DFT results

gaseous CoCp(N2), name: (cyclopentadienyl)(dinitrogen)cobalt by r2SCAN-D4//ωB97X-D3(BJ) (remark: not checked against measurements) -> adiabatic ionization energy 7.20 eV, adiabatic electron affinity 0.84 eV
amorphous Al₂O₃ film surface with an areal OH density of 7.2/nm², reaction CHO2* + H* → H2 + CO2* at a full inhibitor layer of HCOOH (bound by HCOOH + OH* → CHO2* + H2O; 4.5 per nm²), 1.11 nm² surface unit cell by transition-state theory on HSE06-D3(BJ)//r2SCAN+rVV10 (remark: r2SCAN+rVV10 missed its lab check on layers' densities and losses; a product that is written as adsorbed lies loose; one patch of a glass that a learned potential made; other bonds change too; the initial surface has a lower form; the loss may only thin the layer; the slab has a lower form; with estimated vibrations) -> log10 of the net rate per site in s⁻¹, ignoring competing reactions (150 °C) -12.8, log10 of the net rate per site in s⁻¹, ignoring competing reactions (250 °C) -7.8, log10 of the net rate per site in s⁻¹, ignoring competing reactions (350 °C) -4.4, log10 of the net rate per site in s⁻¹, ignoring competing reactions (450 °C) -1.9
electron ionization of gaseous Se(SH)₂ with neutral loss of Se(SH) to leave SH⁺ and 2 free electrons by B2GP-PLYP-D3(BJ)//ωB97X-D3(BJ) (remark: not checked against measurements) -> thermochemical threshold energy at 0 K 12.38 eV
an adlayer of NH3 on Ru/Si-terminated CsCl-type RuSi(110), 0.97 nm² cell by rev-vdW-DF2 (remark: not checked against measurements; at best metastable in rev-vdW-DF2) -> mean adsorption energy per adsorbate (negative if bound) (7.2 per nm²) -0.50 eV
α-AlF₃(011̄2) carrying one AlF₃ adspecies, ligand transfer F* + SiCl4 → Cl* + SiFCl3, which hands Cl to the added Al atom (originally bonded to 5 F; already with 2 Cl in place of as many F), surface unit cell of 1.92 nm² by transition-state theory on HSE06-D3(BJ)//r2SCAN+rVV10 (remark: r2SCAN+rVV10 missed its lab check on barriers; a higher saddle may lie on the way; the barrier may be largely the molecule's release from another site; the products lie above the transition state) -> log10 of the rate of crossing the barrier in s⁻¹ (from the gas at 1 Torr, per free site, 150 °C) -1.2, log10 of the rate of crossing the barrier in s⁻¹ (from the gas at 1 Torr, per free site, 250 °C) -0.8, log10 of the rate of crossing the barrier in s⁻¹ (from the gas at 1 Torr, per free site, 350 °C) -0.4, log10 of the rate constant of crossing the barrier in s⁻¹ (from the adsorbed state, 150 °C) 3.2, log10 of the rate constant of crossing the barrier in s⁻¹ (from the adsorbed state, 250 °C) 5.0, log10 of the rate constant of crossing the barrier in s⁻¹ (from the adsorbed state, 350 °C) 6.2
aqueous-phase B–O hydrolysis of the borosilicate glass model B(OH)F–OSi(OH)₃ with H₃O⁺ as the acid, associative pathway, 3 additional explicit waters, etchant concentration 1 mol/L by LC-ωPBE-D3(BJ)/SMD//B3LYP-D4 (remark: this method missed its lab check; probably too high, as the hydronium must stay beside the bond) -> Gibbs energy of the product complex relative to the separated reactants (25 °C) 38.7 kJ/mol
aqueous species Si(C₂O₄)(OH)₃⁻, trigonal bipyramidal, singlet, ligand bound by 2 carboxyl O; ligand, in any protonation state: oxalate by ωB97M-V/SMD//B3LYP-D4 with no outer waters -> lowest Wiberg bond order from Si to the ligand's carboxyl O 0.40, highest Wiberg bond order from Si to the ligand's carboxyl O 0.53, lowest Wiberg bond order from Si to hydroxide 0.64, highest Wiberg bond order from Si to hydroxide 0.72
bare C54-TiSi2(001), etch step HBr(g) → Br (on 1 Ti) + H (on 1 Si and 1 Ti) (HBr breaking its H-Br bond), 1.57 nm² cell by r2SCAN+rVV10 (remark: not checked against measurements; the surface is metastable, as it has a lower form) -> reaction energy (from the separated reactants to the product) -2.23 eV
gas-phase dissociation Zr(CH2SiMe3)Cl3⁻ → Zr(CH2SiMe3)Cl2 + Cl⁻ by ωB97M-V//ωB97X-D3(BJ) (remark: not checked against measurements) -> dissociation energy at 0 K 2.85 eV
F-43m InP containing 3.1×10²⁰ cm⁻³ of Te_P defects (1.56% of P sites), neutral dopant in a periodic supercell, lattice parameters fixed at undoped r2SCAN+rVV10 values, -43m site symmetry by r²SCAN (remark: not checked against measurements) -> mean nearest-neighbor distance of Te 2.842 Å, displacement of Te from the lattice site 0.00 Å, mean nearest-neighbor distance of the replaced atom in the undoped host 2.549 Å
the aqueous cleavage of the Si-O bond of Si(OSi(OH)3)2F-OSi(OH)3 (a cluster model of SiO2) by OH⁻, 3 further explicit waters, etchant at 1 mol/L, associative path by ωB97M-V/C-PCM//B3LYP-D4 (remark: this method missed its lab check) -> Gibbs energy barrier at 25 °C (largest rise from the reactants or any minimum reached first) 59.2 kJ/mol, log10 of the Eyring rate per bond in s⁻¹ (25 °C, 1 mol/L of etchant) 2.4
CH3CH2CH3 adsorbed on Al/Ni-terminated NiAl(110) by rev-vdW-DF2 -> C-C bond length within the adsorbate 1.52 Å
parallel-aligned WS₂ bilayer undergoing in-plane interlayer translation from AbA BcB to AbA CaC registry, at 4 GPa vertical pressure, sites listed from the bottom up, capitals for anions by rev-vdW-DF2 (remark: not checked against measurements; sensitive to the choice of valence shells) -> sliding barrier 38.14 meV per unit cell, sliding barrier per area 4.382 meV/Å², peak interlayer shear stress 1202 MPa
4H-SiC [P63mc], interstitial P, 4H polytype, charge +1 by HSE06 (remark: from a small supercell, whose images affect the defect strongly) -> distance from P to C (the nearest C) 1.75 Å, stretching force constant between P and C (the nearest C) 19.3 eV/Å², distance from P to C (the 2nd nearest C) 1.81 Å, stretching force constant between P and C (the 2nd nearest C) 14.3 eV/Å², distance from P to Si (the nearest Si) 2.01 Å, stretching force constant between P and Si (the nearest Si) 27.5 eV/Å²
substitutional OH on the Se site in a freestanding 2H-WSe₂ monolayer by HSE06 (remark: a charge is only barely stable; such values missed their lab check) -> transition level above valence band (0/-1) 1.99 eV, transition level below conduction band (0/-1) 0.09 eV, transition level relative to the vacuum level (0/-1) -3.48 eV
phosphosilicate glass with one P to eight Si (modelled as Si32P4O74), reaction P=O + HF → P(F)-OH of one molecule with one P=O bond, at one 1.45 Å bond picked as typical, with the attacked P bonded to O at 1.45, O at 1.57, O at 1.57 and O at 1.58 Å, and the double bond's O to 1 P by rev-vdW-DF2 on r2SCAN+rVV10 geometries (remark: not checked against measurements; the glass is a bond-switching model) -> energy of the molecule beside the bond before it reacts (relative to the free gas and the empty glass) -0.66 eV